Simulation summary

| crystal | space group | system | theory | remark | result |
|---|---|---|---|---|---|
| bare Si(001)-2×1 | - | band of the symmetric stretch of H bonded to Ge and Si (one mode per cell) at the reacting site after the step Ge2H6(g) → Ge2H5* + H* (at neighbouring atoms of two dimers in one row (bare Si and bare Ge)), 2.4 nm² cell | GGA-PBEsol | not checked against measurements; the product may have lower forms | infrared band strength per cell for out-of-plane polarisation 0.0 km/mol |
| amorphous In-Ga-Zn oxide (In:Ga:Zn = 2:1:3) | - | O atom (bonded to 3 In and 1 Ga; 3.00 Å from the defect) at an O vacancy holding one H (charge -1; as H on metal; the missing O was bonded to 1 Ga and 3 Zn; nearest metals Ga at 1.8 Å, Zn at 1.9 Å, Zn at 2.5 Å, Zn at 2.9 Å and Zn at 3.3 Å) | r²SCAN | such values missed their lab check; a learned potential made the glass; it may ionize in a larger cell; metals trap two of the electrons, and in HSE06 such forms are almost never as stable as charge +1; the sign means little, as η is near 1 | nuclear quadrupole coupling constant C_Q of ¹⁷O 1.95 MHz; quadrupolar asymmetry 0.92 |
| a Ga vacancy near the interface of HfO2 on GaN(0001) | - | 3.5 Å into the GaN from interface 1, the Ga face, (0001), of GaN against HfO2, at a site bonded to 4 N | HSE06 | one site in one model; this method missed its lab check | ET,vert(-2→-3) − EV(GaN) 2.71 eV; E_relax after vertical transition (-2 → -3) 0.71 eV; ET,vert(-3→-2) − EV(GaN) 1.41 eV; E_relax after vertical transition (-3 → -2) 0.59 eV; ΔQ between the relaxed geometries of charge states -2 and -3 2.0 amu^½ Å |
| Ti5Si3 (pentatitanium trisilicide) | P6_3/mcm, No. 193 | migration of the Nb interstitial | r²SCAN | not checked against measurements | migration energy along [001] 0.87 eV; migration energy for three-dimensional diffusion 3.27 eV; solution energy at the highest saddle point, relative to bulk Nb 3.85 eV; energy of the true interstitial relative to the lowest-energy configuration, in which it occupies a host site 0.22 eV; direct interstitial hopping barrier (no intermediate substitutional configuration) 0.65 eV |
| Y,Mo-codoped polar orthorhombic ZrO2 (Pca2₁) with 6.25% Y and 3.12% Mo on the cation sites | - | stress-free, one quasi-random Zr29Y2MoO64 cell, single domain, axis 1 the long one and 3 along the polarization as counted from fluorite | HSE06 | not checked against measurements | piezoelectric charge coefficient (d33) -1.9 pm/V; piezoelectric charge coefficient (d31) -7.6 pm/V; piezoelectric charge coefficient (d32) -3.1 pm/V; piezoelectric charge coefficient (d15) -6.8 pm/V; piezoelectric charge coefficient (d24) 6.8 pm/V; d33,f piezo coefficient of a clamped thin film (c-axis direction) -4.33 pm/V |
| the aqueous cleavage of the Ge-Si bond of GeH2(OH)-SiH3 (a cluster model of SiGe) by water (helped by H3PO4) | - | 3 further explicit waters, etchant at 1 mol/L, direct path with no adduct | ωB97M-V/C-PCM//B3LYP-D4 | this method missed its lab check | Gibbs energy change ΔG for forming the prereaction complex from the separated reactants at 25 °C 38.6 kJ/mol; ΔG‡(TS1) from separated reactants for Ge–O formation, Ge–Si cleavage and H transfer at 25 °C 179.8 kJ/mol; intermediate free energy referenced to the free reactants (bond broken, entering group bonded to the centre, 25 °C) 183.6 kJ/mol; TS2 free energy vs. free reactants (3 H transfers, 25 °C) 188.3 kJ/mol; Gibbs free energy of the product complex relative to the separated reactants at 25 °C 7.8 kJ/mol |
| subsurface interstitial Cl under the Al-terminated θ-CuAl2(001) surface | - | 1.4 Cl atoms/nm², most stable site 2.15 to 5 Å deep | rev-vdW-DF2 | metastable, as a structure with a displaced host atom lies lower | h_Cl above the clean-surface top atomic plane -3.93 Å; closest chlorine–aluminum contact distance 2.33 Å; Bader net atomic charge Q(Cl) -1.16 e |
| aqueous equilibrium [Cd(SO4)(H2O)5] + SO4²⁻ ⇌ [Cd(SO4)2(H2O)4]²⁻ + H2O | - | ligand, in any protonation state: sulfate | ωB97M-V/SMD//B3LYP-D4 with 12 explicit outer waters | this method missed its lab check; the method's mean absolute error on like measurements is 2.5 log units | lg K for complex formation at 25 °C -1.6; standard free energy of reaction (ΔG°_r, 25 °C) 8.9 kJ/mol |